Computed values

DFT (r2SCAN) run on WPt6Au [P4/mmm], neutral Pt vacancy (next to 4 Au and 8 Pt), 32-atom cell finished: average outward displacement of the defect's nearest neighbors = -0.040 Å, greatest distance moved by any host atom = 0.140 Å
PBE0 run on RbSbO2 [C2/c], neutral copper at an interstitial site (Cu_{i}), cell size N_atoms = 32 finished: theoretical maximum gap around the Fermi energy = 1.886 eV, theoretical energy gap between occupied and unoccupied states = 1.649 eV, total magnetic moment per cell = 1 Bohr magnetons, maximum local spin moment = 0.062 Bohr magnetons
DFT (PBEsol) run on manganese tetraboride [Pnnm] finished: mean density of states in a window of roughly ±0.2 eV centred on EF = 0.183 states/eV per atom, spin polarization ratio near the Fermi energy = -15.74 %, maximum local spin moment = 0.537 Bohr magnetons
BEEF-vdW run on PtSbAs [P21/c], (100) surface, 12.5 Å film (remark: doubtful: it includes the strain energy of another functional's geometry) finished: surface energy per unit area = 0.8 J m⁻²
r2SCAN+SOC run on NbRh2Pt [P4/mmm], vanadium substituting for niobium, substitution level 1/8 (remark: doubtful: it includes the strain energy of another functional's geometry) finished: substitutional energy = 0.9 eV
PET-OMat-S (machine-learned potential) run on YLuCu2C2 [Fmmm] finished: shear modulus (VRH average) = 58.63 GPa, Hill Young's modulus EH = 151.4 GPa, maximum phonon frequency at Γ (simulation cell) = 827.6 cm^-1, enthalpy of mixing ΔH_mix from the P42/mmc end members YCuC and LuCuC = 2.290 meV per atom, ν (Hill average) = 0.291, aggregate compressional wave velocity VP = 5.182 km/s
mBEEF run on alpha-PbO2-type SnO2, Re substituting for Sn, 1 in 8 (remark: doubtful: differences from other cells or methods may come from unequal k-meshes, smearings or other settings) finished: maximum local spin moment = 2.419 Bohr magnetons
hybrid DFT (HSE06) run on (100)-oriented YRh2GaSi surface [P4/nmm], 6.1 Å slab finished: theoretical band gap = 0.0 eV